Formula & Space group & System & Functional & Remark & Result \\
\hline
tetragonal NaMg$_2$AlSe$_4$ & I-42m, No. 121 & - & GGA-PBEsol & doubtful & hole effective mass (harmonic mean over directions) 0.529 m0 \\
monoclinic Sr$_2$LuBiO$_6$ & C2/m, No. 12 & +1.6% (010) biaxial strain & r²SCAN & - & hole effective mass (harmonic mean over directions) 1.257 m0; energy relative to the unstrained structure 5.811 meV per atom; avg. in-plane stress (+ = tension) 4.197 GPa \\
LaYSn2Sb2O12 & P31m & - & TM & - & hole effective mass (harmonic mean over directions) 3.006 m0 \\
rhombohedral Cs$_4$RbCuSb$_2$ & R-3m, No. 166 & -1% uniaxial strain parallel to [1-100] & LDA & doubtful & hole effective mass (harmonic mean over directions) 0.862 m0 \\
Cs2GeCl2At2 & I4/mmm & on the lattice of Cs2SnCl2At2 & r²SCAN & - & hole effective mass (harmonic mean over directions) 0.981 m0; modulus of rigidity (Hill average) 5.08 GPa; E$_{Hill}$ 12.56 GPa; single-crystal elastic constant C11 21.25 GPa; single-crystal elastic constant C12 8.64 GPa \\
SrPtF6 & Fm-3m & +4.5% biaxial strain in the (001) plane & LDA & doubtful & hole effective mass (harmonic mean over directions) 7.569 m0 \\
monoclinic C$_3$H$_6$O & P2$_1$/c, No. 14 & at 6 GPa & r²SCAN+rVV10 & doubtful & hole effective mass (harmonic mean over directions) 3.470 m0 \\
rhombohedral Ga$_4$Al$_3$As$_7$ & R3, No. 146 & at 6 GPa & GGA-PBEsol & - & hole effective mass (harmonic mean over directions) 0.184 m0 \\
tetragonal K$_2$SrCdSb$_2$ & P-4m2, No. 115 & - & HSE & doubtful & hole effective mass (harmonic mean over directions) 0.365 m0 \\
cooperite (PtS) & - & -1.5% (001) biaxial strain & rSCAN & - & hole effective mass (harmonic mean over directions) 0.402 m0; energy relative to the unstrained structure 4.729 meV per atom; avg. in-plane stress (+ = tension) -2.629 GPa \\
CaSnZn2O4 & Pmm2 & - & r²SCAN & doubtful & hole effective mass (harmonic mean over directions) 3.146 m0 \\
cubic Cs$_2$LiIrO$_6$ & Fm-3m, No. 225 & - & r²SCAN & doubtful & hole effective mass (harmonic mean over directions) 5.419 m0 \\
monoclinic CuNCO & Cm, No. 8 & - & rVV10 & doubtful & hole effective mass (harmonic mean over directions) 5.176 m0 \\
C6H10Cl4N4Pt & P-1 & at 1 GPa & optB88-vdW & doubtful & hole effective mass (harmonic mean over directions) 4.537 m0 \\
tetragonal Ba$_2$AsH & P4/nmm, No. 129 & - & vdW-DF3-opt2 & - & hole effective mass (harmonic mean over directions) 0.367 m0; modulus of rigidity (Hill average) 19.04 GPa; E$_{Hill}$ 48.59 GPa; single-crystal elastic constant C11 59.12 GPa; single-crystal elastic constant C12 28.26 GPa \\
monoclinic Rb$_3$NbSe$_3$Te & Cc, No. 9 & - & MGGAC & - & hole effective mass (harmonic mean over directions) 2.179 m0 \\
SiO2 & P21/c & - & HLE17 & - & hole effective mass (harmonic mean over directions) 3.843 m0 \\
WMoS$_3$Se & - & two-dimensional crystal, uniaxially strained in-plane by +1%, normal to a shortest lattice vector & WC & doubtful & hole effective mass (harmonic mean over directions) 3.042 m0 \\
orthorhombic MgZnS$_2$ & Pmc2$_1$, No. 26 & -3.6% strain along the [010] axis, no transverse cell relaxation & PBEsol+D3(BJ) & - & hole effective mass (harmonic mean over directions) 0.599 m0 \\
Bi3SbO2S4 & Cm & - & LDA & doubtful & hole effective mass (harmonic mean over directions) 1.893 m0 \\
hexagonal CaGaAsO & P6$_3$mc, No. 186 & [0001]–[1-100] shear strain: +0.75% & r²SCAN & - & hole effective mass (harmonic mean over directions) 0.235 m0; energy relative to the unstrained structure 0.109 meV per atom; stress in shear 0.246 GPa \\
ordered inverse spinel Zn$_2$TiO$_4$ & - & -0.75% (001) biaxial strain & GGA-PBEsol & doubtful & hole effective mass (harmonic mean over directions) 1.622 m0 \\
TlAg2AuS2 & C2/c & - & r²SCAN & - & hole effective mass (harmonic mean over directions) 0.865 m0 \\
trigonal LaGaN$_2$ & P3$_1$21, No. 152 & - & mBJ & - & hole effective mass (harmonic mean over directions) 1.418 m0 \\